Calculated properties

With DLPNO-CCSD(T)/CBS//B3LYP-D4 plus ωB97M-V/SMD solvation, we obtain for the H2O2 + GeHF3 reaction yielding H2O + GeF3(OH) in water (pure water as a continuum only, non-dissociated solutes at 1 mol/L) (remark: checked against only a few measurements) a free energy of reaction ΔG_r (T = 25 °C) of -361.9 kJ/mol.

With PBE0-D3(BJ)/SMD//B3LYP-D4, we obtain for the H2O2 + Si(GeH3)4 reaction yielding H2O + Si(GeH3)3(OGeH3) in water (pure water as a continuum only, non-dissociated solutes at 1 mol/L) (remark: checked against only a few measurements) a free energy of reaction ΔG_r (T = 25 °C) of -377.5 kJ/mol.

Calculations on the B(OH)3 + H2O2 reaction yielding H2O + B(OH)2(OOH) in water (pure water as a continuum only, non-dissociated solutes at 1 mol/L) with r²SCAN-D4/SMD//B3LYP-D4 (remark: checked against only a few measurements) yield a free energy of reaction ΔG_r (T = 25 °C) of 13.7 kJ/mol.

With LC-ωPBE-D3(BJ)/SMD//B3LYP-D4, we obtain for the aqueous reaction H2O2 + Al(OH)2(OAl(OH)2(H2O))(H2O) → Al(OH)2(OOH)(H2O) + Al(OH)3(H2O) (undissociated molecules at 1 mol/L in pure water, no explicit solvent) (remark: checked against only a few measurements) a free energy of reaction ΔG_r (T = 25 °C) of 57.1 kJ/mol.